MACE-MPA-0 (machine-learned potential) gives ordered Sc0.2Al0.8N [#71] (-1.2% biaxial strain parallel to (001)) a strain energy Es of 4.249 meV atom⁻¹ and a mean in-plane stress (negative in compression) of -6.342 GPa.
CHGNet 0.3.0 (machine-learned potential) predicts that Bi2SbS2 [#12] (+1.5% biaxial strain parallel to (001)) has a strain energy Es of 0.233 meV atom⁻¹ and a mean in-plane stress (negative in compression) of 0.087 GPa.
PBEsol predicts that molybdenum digermanide [#180] (-0.75% biaxial strain parallel to (0001)) has a strain energy Es of 1.732 meV atom⁻¹ and a mean in-plane stress (negative in compression) of -2.539 GPa.
PET-OMAD-S (machine-learned potential) gives Mg4CuGa [#97] (+2.4% biaxial strain parallel to (110)) a strain energy Es of 5.557 meV atom⁻¹ and a mean in-plane stress (negative in compression) of 1.978 GPa.
LDA predicts that K2SI3Br3 [#42] (under biaxial strain of +2.4% in the (001) plane, other dimensions fixed) has a strain energy Es of 6.243 meV atom⁻¹ and a mean in-plane stress (negative in compression) of 1.226 GPa.
PET-MAD-S 1.6 (machine-learned potential) predicts that TiRh4Zn2Ge [#123] (+2% biaxial strain parallel to (001)) has a strain energy Es of 8.077 meV atom⁻¹ and a mean in-plane stress (negative in compression) of 4.851 GPa.
PET-OMAD-S (machine-learned potential) gives 33R-carborundum (+1.2% biaxial strain parallel to (10-10)) a strain energy Es of 4.766 meV atom⁻¹ and a mean in-plane stress (negative in compression) of 6.022 GPa.
EAM (force field) gives L12 Fe3Pt (+0.5% biaxial strain parallel to (111)) a strain energy Es of 0.538 meV atom⁻¹ and a mean in-plane stress (negative in compression) of 1.429 GPa.
PET-MAD-S 1.6 (machine-learned potential) predicts that V5MnSi2 [#115] (+0.75% uniaxial deformation along [001]) has a strain energy Es of 0.571 meV atom⁻¹ and a σ_uniaxial (tensile > 0) of 1.907 GPa.
r2SCAN gives hexalithium uranate [#166] (under uniaxial strain of +3% in the [1-100] direction, other dimensions fixed) a strain energy Es of 4.688 meV atom⁻¹ and a σ_uniaxial (tensile > 0) of 4.326 GPa.
HSE03 gives HfRhP [#62] (under biaxial strain of +3% in the (001) plane, other dimensions fixed) a strain energy Es of 38.48 meV atom⁻¹ and a mean in-plane stress (negative in compression) of 12.78 GPa.
MACE-MPA-0 (machine-learned potential) gives ordered BaIn2.5Al1.5 [#115] (under biaxial strain of +1.5% in the (001) plane, other dimensions fixed) a strain energy Es of 3.057 meV atom⁻¹ and a mean in-plane stress (negative in compression) of 1.116 GPa.
r2SCAN gives Pt9AuSn2 [#123] (+3% biaxial strain parallel to (001)) (remark: doubtful) a strain energy Es of 13.76 meV atom⁻¹.
r2SCAN+D3(BJ) predicts that germanium disulphide [#137] (+2% uniaxial deformation along [001]) has a strain energy Es of 0.659 meV atom⁻¹ and a σ_uniaxial (tensile > 0) of 0.459 GPa.
PET-OMat-S (machine-learned potential) gives Heusler MnCo2Ge (-0.8% biaxial strain parallel to (001)) a strain energy Es of 1.154 meV atom⁻¹ and a mean in-plane stress (negative in compression) of -1.887 GPa.
PBEsol predicts that RbSeO2F [#11] (-1.6% biaxial strain parallel to (001)) has a strain energy Es of 2.138 meV atom⁻¹ and a mean in-plane stress (negative in compression) of -0.864 GPa.